Calculated properties

a free pair of neutral zirconium and tin atoms (lowest electronic state found, relative to the separate atoms) was studied in scalar-relativistic r2SCAN (remark: not checked against measurements), where its interatomic potential at 0.3 Å equals 11659.6 eV, its interatomic potential at 0.35 Å equals 8009.2 eV, its interatomic potential at 0.4 Å equals 5510.5 eV, its interatomic potential at 0.45 Å equals 3919.5 eV, its interatomic potential at 0.5 Å equals 2890.1 eV and its interatomic potential at 0.6 Å equals 1672.0 eV.